An O atom (bonded to 1 In, 1 Ga and 1 Zn; to 1 In, 1 Ga and 2 Zn without the defect; 3.82 Å from the defect) at interstitial H (charge +1; as a hydroxyl; nearest metals Zn at 2.3 Å, Zn at 2.5 Å, In at 2.5 Å, In at 2.6 Å and In at 2.8 Å) in glassy InGaZnO$_4$ was studied in LAK on r2SCAN geometries (remark: such values missed their lab check; a learned potential made the glass), where its ¹⁷O NMR quadrupolar coupling parameter C_Q equals 4.17 MHz.